Computed values

structurally distorted (100)-oriented cubic TaN with a bare surface, surface Ta atom (bonded to 5 N, and to O and N of the adsorbate; 0.2 Å below the adsorbate-free surface's top heavy atom) beside intact adsorbed N2O, adsorption density 0.65 nm⁻² by r2SCAN+rVV10 (remark: the thin slab distorts; the surface is metastable, as it has a lower form; at best metastable, as a reacted form is lower) → min. Ta-N bond distance 2.21 Å, largest bonded Ta–N distance 2.42 Å, length of the Ta-O bond to the adsorbed species 1.97 Å, length of the Ta-N bond to the adsorbed species 2.05 Å